First-principles data

MoF₆(ads) on Si-terminated t-MoSi₂(112) (Mo precoverage = 19.4 nm⁻²), surface cell area 1.24 nm² | r2SCAN+rVV10//rev-vdW-DF2 (remark: the same calculation in rev-vdW-DF2 missed its lab check on clean surfaces; the surface itself rearranges; the layer rearranges into a lower form than its reference; an adsorbed state may be short-lived) | adsorption energy (negative if bound): -6.16 eV
gaseous BF, name: boron monofluoride | ωB97X-D3(BJ) | B-F distance: 1.270 Å
second intermediate in the aqueous cleavage of the Si-Si bond of SiH2(OH)-Si(OH)3 (a cluster model of silicon) by OH⁻, 3 further explicit waters, etchant at 1 mol/L, associative path; at this point: with the bond broken and a new group on the center | ωB97M-V/SMD//B3LYP-D4 | intrinsic atomic orbital charge on the central Si: 1.35 e | intrinsic atomic orbital charge on the leaving Si: 0.97 e
single Sb atom on freestanding 1H-WSe₂ monolayer with two adjacent Se vacancies in the top Se layer | HSE06+rVV10 on r2SCAN+rVV10 geometries (remark: not checked against measurements) | barrier to pass through the sheet from where it lands (from above): 5.74 eV | barrier to pass through the sheet from where it lands (from below): 2.17 eV
[CdCl₃(H₂O)₃]⁻ in aqueous solution, singlet with a distorted octahedral ligand arrangement | ωB97M-V/SMD//B3LYP-D4 with no outer waters | lowest Wiberg bond order from Cd to Cl: 0.20 | highest Wiberg bond order from Cd to Cl: 0.21 | Wiberg bond order from Cd to water: 0.06
bare Ru(0001), reaction [CH3O3S]* + Hf(NMe2)4 → NMe2* + [CH3O3S]Hf(NMe2)3* (Hf(NMe2)4 = tetrakis(dimethylamido)hafnium) at a full inhibitor layer of methanesulfonic acid (bound by MeSO3H → CH3SO3* + ½ H2; 5.7 per nm²), 1.57 nm² cell | rev-vdW-DF2//r2SCAN+rVV10 (remark: not checked against measurements; a surface atom is drawn up, over an unknown barrier; from a constrained structure, not a true saddle; includes a rearrangement of the surface) | transition-state energy (relative to the separated reactants): 4.69 eV | activation barrier (from the adsorbed state): 5.27 eV
gas-phase dissociative electron attachment e⁻ + HfCp2(NH2) → HfCp(NH2) + Cp⁻ | r2SCAN-D4//ωB97X-D3(BJ) (remark: not checked against measurements) | thermochemical threshold energy at 0 K: 2.97 eV
amorphous In-Ga oxide (In:Ga = 1:1), O atom (bonded to 3 Ga at 1.88 to 2.08 Å), defect-free, quenched sample 1 | LAK on r2SCAN geometries (remark: such values missed their lab check; a learned potential made the glass) | quadrupole coupling C_Q of ¹⁷O: 5.96 MHz
monoclinic (P21/c) Hf0.5Zr0.5O2 with Ba on 9.38% of the cation sites and compensating vacancies on 4.69% of the O sites, stress-free, one quasi-random Zr15Hf14Ba3O61 cell | r2SCAN+rVV10 (remark: not checked against measurements) | shortest edge of the pseudocubic cell: 5.155 Å | middle edge of the pseudocubic cell: 5.267 Å | longest edge of the pseudocubic cell: 5.312 Å
Al₂O₃ on (0001)-oriented SiC (4H polytype), Si atom (bonded to 4 C at 1.86 to 1.95 Å; 1.5 Å into the 4H-SiC from the interface at the C face (000-1) of 4H-SiC) in a stack | HSE06 hybrid DFT (remark: one small model of the interface) | intrinsic-atomic-orbital (IAO) charge of Si (ground state): 1.03 e
pre-reaction complex of the gas-phase reaction HfI₄ + Si(OCH₃)(OSiH₃)₃ → Hf(CH₃O)I₃ + SiI(OSiH₃)₃, singlet; second reactant: a molecular model of a methoxy group; surface modeled: silica | PBE0-D3(BJ)//ωB97X-D3(BJ) (remark: not checked against measurements) | enthalpy at 298 K relative to the separated reactants: -91.4 kJ/mol
silanol-terminated SiO₂(101) in the α-cristobalite structure, αOH = 4.9 OH/nm² (single silanols only), reaction Mg-O-H* + Hf(NMe2)4 → Mg-O-Hf(NMe2)3* + HNMe2 (next cycle's ligand exchange; following O-H* + MgCp2 → O-Mg(C5H5)* + CpH and then O-Mg(C5H5)* + H2O → O-Mg(OH)* + CpH; the grafted Mg is bonded to two O and one OH of the surface), 1.63 nm² surface cell | HSE06-D3(BJ)//r2SCAN+rVV10 (remark: not checked against measurements; the reference surface relaxed to a lower form) | reaction energy (from the separated reactants to the separated products): -1.14 eV | reaction energy (from the separated reactants to the adsorbed products, before desorption): -2.33 eV | desorption energy of the gaseous product: 1.19 eV